- unsupported (110) slab of rutile GeO2 (space group P42/mnm) containing 8 cation layers, unpassivated: r²SCAN+rVV10 (remark: this method missed its lab check) percent change in the distance between cation planes 1 and 2 with respect to the bulk (counting inward from each surface and averaging the two) 0.8 %, percent change in the distance between cation planes 2 and 3 with respect to the bulk (counting inward from each surface and averaging the two) 0.3 %, percent change in the distance between cation planes 3 and 4 with respect to the bulk (counting inward from each surface and averaging the two) -0.1 %, percent change in the distance between cation planes 4 and 5 with respect to the bulk (counting inward from each surface and averaging the two) 0.1 %
- Pca2_1 ZrO2 (010) slab in vacuum (6 cation layers), polar c axis, coverage of 2 HF per 27 Å² on each face: r²SCAN+rVV10 (remark: not checked against measurements) percent change in the distance between cation planes 1 and 2 with respect to the bulk (counting inward from each surface and averaging the two) -1.5 %, percent change in the distance between cation planes 2 and 3 with respect to the bulk (counting inward from each surface and averaging the two) 0.1 %, percent change in the distance between cation planes 3 and 4 with respect to the bulk (counting inward from each surface and averaging the two) -0.4 %